Simulation summary

YPdGa [P-62m], -2.4% biaxial strain in the (0001) plane by CHGNet 0.3.0 (machine-learned potential) → atomic volume 20 Å^3/atom
Cr5Al2CN2 [R-3m], FM ordering by r2SCAN (remark: doubtful) → atomic volume 11 Å^3/atom
ordered Cs0.5Rb0.5CaP [P4mm] by HSE06 → atomic volume 34 Å^3/atom
KNiGaF6 [P312], spin-parallel state by PBEsol → atomic volume 15 Å^3/atom